NiPd₂Pt₂Fe₅ (space group P4mm, tetragonal) by HSE06 hybrid DFT (remark: doubtful: it includes the strain energy of another functional's geometry) -> formation energy from the elements -0.3 eV per atom
TiRbCs₂F₆ (space group I4/m, tetragonal) by r2SCAN meta-GGA -> highest spin magnetic moment among all atomic sites 0.780 μB
SnPb₂MgTe₄ (space group P2/m, monoclinic), point defect Mgᵢ×, 32-atom cell, from the pure elements by DFT (PBEsol) (remark: doubtful) -> ΔEf 0.8 eV
Y₂GeO₅ (space group C2/c, monoclinic), point defect C_{O} (site 5 of 5), 1 in 20 by DFT-LDA -> computed HOMO-LUMO energy gap ΔEHL 1.066 eV
CdGaAsS (space group R3m), (11-20) surface, 16.2 Å film by DFT (PBEsol) -> conduction band minimum below the vacuum level 4.2 eV
VNb₂Si₂ (space group P4/mbm, tetragonal), point defect Cᵢ×, 30-atom cell by MS-B86bl -> density of states within about 0.4 eV of the Fermi energy 0.649 states/eV per atom
VW3N4 (space group Imm2), (100) surface, 7.1 Å film by DFT (PBEsol) -> density of states within about 0.2 eV of the Fermi energy 0.537 states/eV per atom
Pt₂Nb₂S₄Te₃Se (space group P1, triclinic) by DFT-LDA -> density of states within about 0.4 eV of the Fermi energy 0.513 states/eV per atom
SnZn₄Ag₃Sr₂ (space group C222, orthorhombic), point defect Ga_{Zn} (site 1 of 3), 1 in 12 by r2SCAN meta-GGA -> ΔE_sub -0.2 eV
Sn₂InMg₇ (space group I4/mmm, tetragonal), point defect Bi_{Sn}, 25% Bi by r2SCAN meta-GGA -> density of states within about 0.4 eV of the Fermi energy 0.271 states/eV per atom
Ir₂Nb₂Ca (space group I4/mmm, tetragonal), point defect Ta_{Nb}, 1 in 10 by vdW-DF2 -> ΔE_sub -0.1 eV
W4O6I5Br3 (space group P1) by r2SCAN+rVV10 -> mean Br NN distance 2.572 angstrom
VNi4Ga (space group P-1) by r2SCAN meta-GGA -> bulk modulus B 211 GPa
SnHf₂SSe₅ (space group P3m1, trigonal), point defect Se_{Sn}×, 36-atom cell by DD-r2SCANH -> computed maximum bandgap in the neighbourhood of the Fermi energy 1.314 eV, computed HOMO-LUMO energy gap ΔEHL 1.314 eV
Ti2Pd2Sn (space group R-3m), (0001) surface, 14.2 Å film by vdW-DF -> net magnetic moment μ 0.2 μ_B/atom
Sr3Pd7Al2 (space group C2/m), neutral Pd-on-Al antisite, 36-atom cell by DFT (PBEsol) -> density of states within about 0.4 eV of the Fermi energy 0.386 states/eV per atom
Sr₃As₂ (space group P3̄m1, trigonal) by HSE06 hybrid DFT -> computed bandgap 1.1 eV
NaK₂SbO₄ (space group I4̄, tetragonal), (100) surface, 9.2 Å film by r2SCAN meta-GGA -> ionization energy 6.3 eV
scheelite-type ScLiF₄ by HSE06 hybrid DFT -> formation energy from the elements -3.8 eV per atom
Cu₂Ni₅La₅ (space group C2/m, monoclinic), point defect Y_{La} (11-fold site), 1 in 15 by DFT (PBEsol) -> density of states within about 0.4 eV of the Fermi energy 0.689 states/eV per atom
RuTa₃ (space group Pm3̄n, cubic) by vdW-DF3-opt1 -> density of states within about 0.4 eV of the Fermi energy 0.644 states/eV per atom
ScAg3Al2 (space group P63/mmc), Nb substituting for Sc, 1 in 6 by mBEEF -> density of states within about 0.4 eV of the Fermi energy 0.394 states/eV per atom
EuGe2-type BaSi₂, point defect Si_{Ba}×, 27-atom cell by r2SCAN+D4 -> density of states within about 0.4 eV of the Fermi energy 0.287 states/eV per atom
Pd₂BaGeAs (space group I4/mmm, tetragonal), (100) surface, 4.4 Å film by PET-OMAD-S (machine-learned potential) -> γ_surf 0.9 J/m2